crystal; case; method; remark; titanium 2p3/2 core-electron binding energy shift (ΔCEBE) from the same level in the substrate [eV]
fluorinated anatase TiO2(101), with 5.2 terminal F and 5.2 bridging F per nm²; "surface Ti atom (bonded to 2 F and 4 O, and to O of the adsorbate; 1.5 Å below the adsorbate-free surface's top heavy atom) beside intact adsorbed HCOOH, coverage 0.86 per nm²"; HSE06 ΔSCF on r2SCAN+rVV10 geometries; "its lab check passed, but had no case like this; less sure for a transition metal in a compound"; 0.75